DFT results

r²SCAN+rVV10 predicts that a single Ru adatom on Ag(111) under 1.5% of biaxial compression (remark: this method missed its lab check on metal adatoms) has an adsorption energy referenced to the isolated gas-phase atom (negative if bound) of -2.614 eV.